Crystal & Symmetry & System & Theory & Remark & Result \\
\hline
full-Heusler GaMnCo$_{2}$ & - & Cu dopant on a Mn site, sublattice concentration 1/8 & MS-B86bl & - & density of states within about 0.4 eV of the Fermi energy 0.631 states/eV per atom; DOS spin polarization near E$_{F}$ 34.61 %; total spin magnetic moment of the cell 32.02 Bohr magnetons; maximum local spin moment 2.832 Bohr magnetons \\
triclinic molybdenum nitride trichloride & P-1 & neutral Cl vacancy (site 4 of 6), simulation box of 40 atoms & PBEsol+DMFT & - & maximum long-time d-shell magnetic moment in the paramagnetic phase 0.679 Bohr magnetons; largest instantaneous d-shell magnetic moment 1.742 Bohr magnetons \\
HfTa3C4 & Cmmm & neutral Ta-on-Hf antisite, 32-atom cell, from the pure elements & r2SCAN+D3(BJ)-ATM & - & formation energy E$_{f}$ 1.03 eV \\
Hf2ZrN2 & R3m & (11-20) surface, 6.4 Å film & r2SCAN & - & work function 3.51 eV \\
monoclinic Pb$_{3}$S$_{2}$Se(010) & C2/c & 19.0 Å slab & optB86b-vdW & - & ionization potential (IP) 4.55 eV \\
hexagonal barium bromide(10-10) & - & 7.3 Å slab & HSE06 & - & electron affinity 2.35 eV \\
AlCu$_{2}$Mn Heusler alloy & - & neutral Cu on the Mn site, 32-atom supercell, referenced to the pure elements & PET-OMat-S (machine-learned potential) & - & formation energy E$_{f}$ 0.11 eV \\
cubic CrInCs$_{2}$I$_{6}$(110) & Fm-3m & 12.5 Å slab & PET-OMat-S (machine-learned potential) & not the ground state & surface energy σ 0.09 J/m² \\
D019 Ir$_{3}$Mo & - & Fe dopant on an Ir site, sublattice concentration 1/18 & PET-OMat-S (machine-learned potential) & - & substitution energy E$_{sub}$ 0.33 eV \\
cubic potassium tantalate & - & Bi dopant on a Ta site, sublattice concentration 1/8 & r2SCAN & - & lattice parameter a 4.009 Å; average of the 6 shortest interatomic distances from the doping site 2.060 Å; relative change in volume per atom 1.412 % \\
SrPd2InSi & P4/nmm & - & LDA & doubtful: it includes the strain energy of another functional's geometry & heat of formation -0.74 eV per atom \\
rhombohedral Zn$_{3}$Au$_{4}$Y(10-10) & R-3m & 5.1 Å slab & N12 & - & density of states within about 0.2 eV of the Fermi energy 0.496 states/eV per atom \\